With MACE-MPA-0 (machine-learned potential), we obtain for B3 MgSe (+2.4% biaxial strain parallel to (111)) a cell volume per atom of 27.9 Å^3/atom. Calculations on TaVCo6 (Cmmm) with r2SCAN (remark: doubtful) yield a total magnetic moment per atom of 0.76 μ_B/atom. With LDA, we obtain for intermetallic Ru₂CuAl (Pmmm) a formation energy from the elements of -0.04 eV atom⁻¹. With HSE12s, we obtain for InGaBAlAs₄ (Pm) a calculated Eg of 0.48 eV. Calculations on ZnCd2C3N6 (C2/m) with r2SCAN yield a frequency of the highest optical mode at Γ in the computed cell of 2049 cm⁻¹ and a formation energy referenced to the R3̄m phases of CdCN₂ and ZnCN₂ of 8.292 meV atom⁻¹. Calculations on CuAt (F4̄3m) with r2SCAN yield a formation energy from the elements of -0.21 eV atom⁻¹. Calculations on SrVZnF6 (P312) with r2SCAN yield a total magnetic moment per atom of 0.33 μ_B/atom. With PBEsol, we obtain for HgMg₃SSe₃ (Amm2) (remark: doubtful) a low-frequency dielectric constant of 9.7. With WC, we obtain for Hf₃Ca₃Sb₂P₄ (P1̄) an electronic DOS in a window of about ±0.4 eV centered on the Fermi energy of 0.228 states/eV per atom. Calculations on intermetallic Ru₂NiAl₃ (P4/mmm) with PBEsol yield a cell volume per atom of 12.8 Å^3/atom. With PBEsol, we obtain for In6TeS12 (R-3) (remark: doubtful) an electronic DOS in a window of about ±0.4 eV centered on the Fermi energy of 0.114 states/eV per atom. Calculations on beryllium cadmium telluride (BeCd₂Te₃) (P3m1) (under biaxial strain of +2.4% in the (0001) plane, other dimensions fixed) with GW (G0W0@r2SCAN) yield a calculated Eg of 2.00 eV.